With r2SCAN, we obtain for MoPt2-type VNi₂ ([001] axis strained uniaxially by +1%) (remark: without LO-TO splitting) a maximum zone-center phonon frequency (no LO-TO splitting) of 278 cm⁻¹.
With r²SCAN+D3(BJ)-ATM, we obtain for Rb₂TlTaSe₄ (rubidium thallium tantalum selenide) (#121) (remark: without LO-TO splitting) a maximum zone-center phonon frequency (no LO-TO splitting) of 273 cm⁻¹.